{"compound": "clean (110) surface of molybdenum", "system": "surface Mo atom (bonded to 10 Mo, and to F of the adsorbate; level with the adsorbate-free surface's top heavy atom; one of 3 alike) beside reacted CF2 (split into CF (on Mo) and F (on Mo)), adsorbed at a surface density of 0.89 × 10¹⁴ per cm²", "method": "r2SCAN on r2SCAN+rVV10 geometries", "remark": "other products may be lower", "Mo Bader charge (ground state) [e]": 0.12, "Bader charge of Mo with the core hole (hole charge included) [e]": -0.29, "highest minus lowest initial-state Mo 3d5/2 core-level shift (CLS) among like atoms [eV]": 0.12}